Computed values

Q: What does r2SCAN meta-GGA give for a (001)-oriented surface of orthorhombic AuLa [Pnma]?
A: The work function is 2.84 eV.